DFT results

## Sn(SCN)F (Pnma), interstitial Ga
r²SCAN+rVV10, against HSE06's band edges results
donor energy level below the bottom of the conduction band: 1.20 eV
acceptor level above the VBM: 2.36 eV
energy separation between the deepest defect level and the nearest band edge: 1.20 eV

## Bi3ScS6 (R-3), calcium atom occupying a bismuth lattice site (Ca(Bi))
r²SCAN, against HSE06's band edges results
donor energy level below the bottom of the conduction band: 1.78 eV
acceptor level above the VBM: 0.66 eV
energy separation between the deepest defect level and the nearest band edge: 0.66 eV

## Cd2Zn2TeSe3 (C2), Sb on Te's site
r²SCAN+rVV10, against HSE06's band edges results
donor energy level below the bottom of the conduction band: 1.59 eV
acceptor level above the VBM: 0.66 eV
energy separation between the deepest defect level and the nearest band edge: 0.66 eV
peak emission energy Eem of the defect: 0.90 eV
classical capture barrier height in the configuration coordinate diagram: 0.92 eV

## HgZn3Se4 (Pmn21), germanium atom occupying a selenium lattice site (Ge(Se))
r²SCAN+rVV10, against HSE06's band edges results
donor energy level below the bottom of the conduction band: 0.52 eV
acceptor level above the VBM: 1.17 eV
energy separation between the deepest defect level and the nearest band edge: 0.52 eV

## molybdenum dinitride (MoN2) (P-6m2), vacancy on the nitrogen sublattice (V(N))
r²SCAN, against HSE06's band edges results
donor energy level below the bottom of the conduction band: 1.18 eV
acceptor level above the VBM: 0.40 eV
energy separation between the deepest defect level and the nearest band edge: 0.40 eV

## β-zinc diphosphide, interstitial manganese atom (Mn(i))
r²SCAN, against HSE06's band edges results
donor energy level below the bottom of the conduction band: 0.34 eV
energy separation between the deepest defect level and the nearest band edge: 0.34 eV

## gamma-tellurium dioxide, interstitial hydrogen atom (H(i))
r²SCAN, against HSE06's band edges results
donor energy level below the bottom of the conduction band: 1.03 eV
energy separation between the deepest defect level and the nearest band edge: 1.03 eV
acceptor level above the VBM: 3.22 eV
formation energy of interstitial H⁺ with the Fermi level at the valence band maximum (H2 gas reference): -1.69 eV

## Lu2Mo4O15 (P21/c), interstitial copper atom (Cu(i))
r²SCAN, against HSE06's band edges results
donor energy level below the bottom of the conduction band: 0.30 eV
energy separation between the deepest defect level and the nearest band edge: 1.95 eV

## YAM (YAM), beryllium atom occupying an aluminum lattice site (Be(Al))
r²SCAN, against HSE06's band edges results
donor energy level below the bottom of the conduction band: 4.55 eV
acceptor level above the VBM: 1.48 eV
energy separation between the deepest defect level and the nearest band edge: 1.48 eV
peak emission energy Eem of the defect: 2.83 eV
classical capture barrier height in the configuration coordinate diagram: 1.14 eV

## M'-type yttrium tantalate, titanium atom occupying a tantalum lattice site (Ti(Ta))
r²SCAN, against HSE06's band edges results
donor energy level below the bottom of the conduction band: 4.50 eV
acceptor level above the VBM: 1.18 eV
energy separation between the deepest defect level and the nearest band edge: 1.18 eV
peak emission energy Eem of the defect: 3.52 eV
classical capture barrier height in the configuration coordinate diagram: 2.81 eV

## MgIn2SnAs4 (I-42m), lead atom occupying a magnesium lattice site (Pb(Mg))
r²SCAN+rVV10, against HSE06's band edges results
donor energy level below the bottom of the conduction band: 0.01 eV
energy separation between the deepest defect level and the nearest band edge: 0.36 eV
peak emission energy Eem of the defect: 0.41 eV
classical capture barrier height in the configuration coordinate diagram: 0.28 eV

## alpha-germanium, interstitial silver atom (Ag(i))
a hydrogen-like model (on r²SCAN's band mass) results
remark: a hydrogen-like estimate
donor energy level below the bottom of the conduction band: 0.01 eV
energy separation between the deepest defect level and the nearest band edge: 0.01 eV

## Cu6TaVS8 (P-4m2), nickel atom occupying a copper lattice site (Ni(Cu))
r²SCAN, against HSE06's band edges results
donor energy level below the bottom of the conduction band: 1.68 eV
energy separation between the deepest defect level and the nearest band edge: 0.73 eV
acceptor level above the VBM: 1.43 eV
classical capture barrier height in the configuration coordinate diagram: 7.24 eV
E_peak of the acceptor emission: 1.37 eV

## ZnGaPS (R3m), Cr on Ga's site
r²SCAN, against HSE06's band edges results
donor energy level below the bottom of the conduction band: 2.12 eV
acceptor level above the VBM: 1.66 eV
energy separation between the deepest defect level and the nearest band edge: 1.12 eV

## PtS (P42/m), interstitial F
a hydrogen-like model (on r²SCAN's band mass) results
remark: a hydrogen-like estimate
donor energy level below the bottom of the conduction band: 0.04 eV
energy separation between the deepest defect level and the nearest band edge: 0.04 eV

## tungsten diselenide (WSe2) (P63/mmc), interstitial zinc atom (Zn(i))
r²SCAN+rVV10, against HSE06's band edges results
remark: relaxed again to a volume 9% larger than its try's
donor energy level below the bottom of the conduction band: 0.71 eV
energy separation between the deepest defect level and the nearest band edge: 0.71 eV

## Al2SbAs (I-42d), chromium atom occupying an aluminum lattice site (Cr(Al))
r²SCAN+rVV10, against HSE06's band edges results
donor energy level below the bottom of the conduction band: 1.54 eV
acceptor level above the VBM: 1.02 eV
energy separation between the deepest defect level and the nearest band edge: 0.81 eV

## Cd5OS4 (I-4m2), lithium atom occupying a cadmium lattice site (Li(Cd))
r²SCAN, against HSE06's band edges results
donor energy level below the bottom of the conduction band: 0.85 eV
acceptor level above the VBM: 0.89 eV
energy separation between the deepest defect level and the nearest band edge: 0.85 eV
peak emission energy Eem of the defect: 0.37 eV
classical capture barrier height in the configuration coordinate diagram: 0.05 eV

## scandium oxide (Sc2O3) (R-3c), chromium atom occupying a scandium lattice site (Cr(Sc))
r²SCAN, against HSE06's band edges results
donor energy level below the bottom of the conduction band: 4.02 eV
acceptor level above the VBM: 5.02 eV
energy separation between the deepest defect level and the nearest band edge: 2.01 eV
peak emission energy Eem of the defect: 2.99 eV
classical capture barrier height in the configuration coordinate diagram: 2.18 eV

## magnesium telluride (MgTe) (F-43m), interstitial zinc atom (Zn(i))
r²SCAN+rVV10, against HSE06's band edges results
donor energy level below the bottom of the conduction band: 1.71 eV
energy separation between the deepest defect level and the nearest band edge: 1.62 eV

## orthorhombic perovskite YGaO3, interstitial fluorine atom (F(i))
r²SCAN, against HSE06's band edges results
donor energy level below the bottom of the conduction band: 3.28 eV
acceptor level above the VBM: 2.53 eV
energy separation between the deepest defect level and the nearest band edge: 2.53 eV

## V2O5 (C2/m), Sn on V's site
r²SCAN+rVV10, against HSE06's band edges results
donor energy level below the bottom of the conduction band: 1.31 eV
acceptor level above the VBM: 1.82 eV
energy separation between the deepest defect level and the nearest band edge: 1.56 eV
peak emission energy Eem of the defect: 0.88 eV
classical capture barrier height in the configuration coordinate diagram: 0.22 eV

## Sc2GeO5 (C2/c), antimony atom occupying a germanium lattice site (Sb(Ge))
r²SCAN, against HSE06's band edges results
donor energy level below the bottom of the conduction band: 2.53 eV
acceptor level above the VBM: 3.65 eV
energy separation between the deepest defect level and the nearest band edge: 2.53 eV

## Mg2GaSbN4 (Pmn21), interstitial magnesium (Mg(i))
a hydrogen-like model (on r²SCAN's band mass) results
remark: a hydrogen-like estimate
donor energy level below the bottom of the conduction band: 0.03 eV
energy separation between the deepest defect level and the nearest band edge: 0.14 eV

## SiO2 (Ibam), Mg on Si's site
r²SCAN, against HSE06's band edges results
donor energy level below the bottom of the conduction band: 6.77 eV
acceptor level above the VBM: 2.01 eV
energy separation between the deepest defect level and the nearest band edge: 3.28 eV

## KSO2Br (Pmmn), manganese atom occupying a sulfur lattice site (Mn(S))
r²SCAN+rVV10, against HSE06's band edges results
donor energy level below the bottom of the conduction band: 1.72 eV
energy separation between the deepest defect level and the nearest band edge: 0.97 eV
peak emission energy Eem of the defect: 0.60 eV
classical capture barrier height in the configuration coordinate diagram: 0.08 eV

## AgCuInGaTe4 (I-4), interstitial beryllium atom (Be(i))
r²SCAN+rVV10, against HSE06's band edges results
donor energy level below the bottom of the conduction band: 0.38 eV
energy separation between the deepest defect level and the nearest band edge: 0.38 eV

## MgCdSi2As4 (I-4), thallium atom occupying a cadmium lattice site (Tl(Cd))
r²SCAN, against HSE06's band edges results
donor energy level below the bottom of the conduction band: 0.43 eV
energy separation between the deepest defect level and the nearest band edge: 0.43 eV

## pyrophyllite dehydroxylate (Al2Si4O11), interstitial zinc atom (Zn(i))
r²SCAN+rVV10, against HSE06's band edges results
donor energy level below the bottom of the conduction band: 3.00 eV
acceptor level above the VBM: 5.86 eV
energy separation between the deepest defect level and the nearest band edge: 3.01 eV

## ZnIn2Te4 (I-4), Te vacancy
r²SCAN+rVV10, against HSE06's band edges results
donor energy level below the bottom of the conduction band: 1.58 eV
acceptor level above the VBM: 1.34 eV
energy separation between the deepest defect level and the nearest band edge: 0.39 eV

## Ba3Sc4O9 (R-3m), interstitial bromine atom (Br(i))
r²SCAN, against HSE06's band edges results
donor energy level below the bottom of the conduction band: 4.16 eV
acceptor level above the VBM: 1.98 eV
energy separation between the deepest defect level and the nearest band edge: 1.98 eV

## PdGeS3 (C2/m), vanadium atom occupying a germanium lattice site
r²SCAN+rVV10, against HSE06's band edges results
donor energy level below the bottom of the conduction band: 1.76 eV
acceptor level above the VBM: 1.63 eV
energy separation between the deepest defect level and the nearest band edge: 0.60 eV